compound & space group & theory & remark & theoretical band gap Eg [eV] \\
\hline
I1 N1 Zn2 & Pnma, no. 62 & HSE06 & - & 2.93 \\
Ba3Sr4O7 (barium strontium oxide) & Immm, no. 71 & HSE06 & - & 3.84 \\
RbY(SeO3)2 & Pnma & HSE06 & - & 5.74 \\
Cr2WO6 (chromium tungsten oxide) & Pbcn, no. 60 & r²SCAN+U+rVV10 & - & 1.32 \\
C1 Cl1 La1 N2 & P21/m, no. 11 & HSE06 & - & 4.66 \\
weberite-type Sm3TaO7 & C2221, no. 20 & r²SCAN+rVV10 & 4f levels left out & 4.04 \\
La1 S3 Sb1 & Pnma, no. 62 & HSE06 & - & 1.82 \\
As1 Se2 Te1 & P1, no. 1 & HSE06 & - & 2.71 \\